{"compound": "SbAlSe3", "space_group": "P3m1", "system": "neutral Al interstitial, 35-atom cell", "method": "PBE+D3(BJ)", "maximum atomic displacement in the host lattice [angstrom]": 1.778}
{"compound": "sodium tetrafluoroaurate(III)", "space_group": "I4/mcm", "system": "neutral F vacancy (V_{F}), 24-site supercell", "method": "r2SCAN", "maximum atomic displacement in the host lattice [angstrom]": 0.197}
{"compound": "3C-aluminium nitride", "system": "neutral H interstitial (H_{i}), 54-site supercell", "method": "PBEsol", "maximum atomic displacement in the host lattice [angstrom]": 0.144}
{"compound": "Fe3CoB4", "space_group": "Amm2", "system": "neutral C interstitial, 24-atom cell", "method": "PBEsol", "maximum atomic displacement in the host lattice [angstrom]": 0.231}
{"compound": "α-bismuth iron oxide", "system": "neutral F interstitial (F_{i}), 30-site supercell", "method": "PBE", "maximum atomic displacement in the host lattice [angstrom]": 0.540}
{"compound": "zirconium triselenide", "space_group": "P21/m", "system": "neutral Se interstitial (Se_{i}), 32-site supercell", "method": "PBE+D3(BJ)", "maximum atomic displacement in the host lattice [angstrom]": 0.886}
{"compound": "ordered CuIn0.5Al0.5O2", "space_group": "R-3m", "system": "neutral Li interstitial (Li_{i}), 32-site supercell", "method": "PBEsol", "maximum atomic displacement in the host lattice [angstrom]": 0.294}
{"compound": "ordered Hf0.25Zr0.75O2", "space_group": "Amm2", "system": "neutral O vacancy (V_{O}) (site 5 of 6), 24-site supercell", "method": "PBEsol", "maximum atomic displacement in the host lattice [angstrom]": 0.078}
{"compound": "lonsdaleite elemental silicon", "system": "neutral O interstitial (O_{i}), 36-site supercell", "method": "PBE", "maximum atomic displacement in the host lattice [angstrom]": 0.426}
{"compound": "hcp Al", "space_group": "P63/mmc", "system": "neutral O interstitial, 36-atom cell", "method": "PBEsol", "maximum atomic displacement in the host lattice [angstrom]": 0.166}
{"compound": "ordered Sc0.8In0.2N", "space_group": "R-3m", "system": "neutral N interstitial (N_{i}), 30-site supercell", "method": "PBEsol", "maximum atomic displacement in the host lattice [angstrom]": 0.591}
{"compound": "alpha-lithium iodate", "system": "neutral F interstitial (F_{i}), 30-site supercell", "method": "PBE", "maximum atomic displacement in the host lattice [angstrom]": 1.642}
{"compound": "ordered Sn0.2Si0.8C", "space_group": "Cm", "system": "neutral F interstitial (F_{i}), 30-site supercell", "method": "PBEsol", "maximum atomic displacement in the host lattice [angstrom]": 0.136}
{"compound": "orthorhombic barium metatitanate", "system": "neutral H interstitial (H_{i}), 30-site supercell", "method": "PBE", "maximum atomic displacement in the host lattice [angstrom]": 0.319}
{"compound": "ordered W0.5Mo0.5SSe", "space_group": "P3m1", "system": "neutral Se interstitial (Se_{i}), 24-site supercell", "method": "PBE+D3(BJ)", "maximum atomic displacement in the host lattice [angstrom]": 1.764}
{"compound": "ditantalum pentoxide", "space_group": "Cmmm", "system": "neutral Ta interstitial (Ta_{i}), 28-site supercell", "method": "PBEsol", "maximum atomic displacement in the host lattice [angstrom]": 0.921}
{"compound": "ordered In0.5Ga1.5O3", "space_group": "R3", "system": "neutral In interstitial (In_{i}), 40-site supercell", "method": "PBEsol", "maximum atomic displacement in the host lattice [angstrom]": 2.229}
{"compound": "gallium(III) fluoride", "space_group": "R-3c", "system": "neutral Ga interstitial (Ga_{i}), 32-site supercell", "method": "PBEsol", "maximum atomic displacement in the host lattice [angstrom]": 0.341}
{"compound": "NbS3SeW", "space_group": "P3m1", "system": "neutral W interstitial (W_{i}), +2% biaxial strain in the (0001) plane, 24-atom supercell", "method": "PBE+D3(BJ)", "remark": "doubtful: the cells may differ in a second way, such as a distortion that only some of them made, so their differences needn't come from the stated change", "maximum atomic displacement in the host lattice [angstrom]": 2.951}
{"compound": "AlBaGe", "space_group": "P-6m2", "system": "neutral H interstitial (H_{i}), 24-site supercell", "method": "r2SCAN", "maximum atomic displacement in the host lattice [angstrom]": 0.215}
{"compound": "ScInAl2N4", "space_group": "Pm", "system": "neutral Li interstitial, 32-atom cell", "method": "PBE", "maximum atomic displacement in the host lattice [angstrom]": 0.240}
{"compound": "MnO4Sr2", "space_group": "I4/mmm", "system": "neutral O interstitial (O_{i}), 28-site supercell", "method": "PBEsol", "maximum atomic displacement in the host lattice [angstrom]": 0.312}
{"compound": "ordered Zr0.2Ti0.8N", "space_group": "R-3m", "system": "neutral N interstitial (N_{i}), 40-site supercell", "method": "r2SCAN", "maximum atomic displacement in the host lattice [angstrom]": 0.651}
{"compound": "InAlBN3", "space_group": "Cm", "system": "neutral N vacancy (site 5 of 6), 36-atom cell", "method": "PBEsol", "maximum atomic displacement in the host lattice [angstrom]": 0.211}
{"compound": "ordered W0.5Mo0.5Te2", "space_group": "P-6m2", "system": "neutral Mo interstitial (Mo_{i}), 24-site supercell", "method": "rev-vdW-DF2", "maximum atomic displacement in the host lattice [angstrom]": 1.502}
{"compound": "AsGaInN", "space_group": "R3m", "system": "neutral N vacancy (V_{N}), 28-site supercell", "method": "PBE", "maximum atomic displacement in the host lattice [angstrom]": 0.553}
{"compound": "NbPtSSe3", "space_group": "P3m1", "system": "neutral S interstitial (S_{i}), 24-site supercell", "method": "PBE+D3(BJ)", "maximum atomic displacement in the host lattice [angstrom]": 1.044}
{"compound": "ordered Ta0.5Nb0.5C", "space_group": "P3m1", "system": "neutral H interstitial (H_{i}), 36-site supercell", "method": "PBE", "maximum atomic displacement in the host lattice [angstrom]": 0.069}
{"compound": "ordered TaW0.5Mo0.5Al6", "space_group": "Pmmm", "system": "neutral O interstitial (O_{i}), 32-site supercell", "method": "PBEsol", "maximum atomic displacement in the host lattice [angstrom]": 0.249}
{"compound": "wurtzite cadmium(II) telluride", "system": "neutral O interstitial (O_{i}), 36-site supercell", "method": "PBEsol", "maximum atomic displacement in the host lattice [angstrom]": 0.987}
{"compound": "hcp Zn", "space_group": "P63/mmc", "system": "neutral O interstitial, 36-atom cell", "method": "PBE", "maximum atomic displacement in the host lattice [angstrom]": 0.416}
{"compound": "Bi2O2Se", "space_group": "I4/mmm", "system": "neutral O interstitial, 25-atom cell", "method": "PBE", "maximum atomic displacement in the host lattice [angstrom]": 0.636}